First-principles data

We ran DFT (PBEsol) on B3 MgSe ((001) plane strained biaxially by -1.5%) and found that its elastic strain energy is 1.570 meV atom⁻¹ and its mean in-plane stress σ∥ (positive = tensile) is -0.655 GPa.

When MnP-type NiGe (+3% [010] uniaxial strain) is calculated with DFT (PBEsol) (remark: doubtful), the elastic strain energy is 3.270 meV atom⁻¹.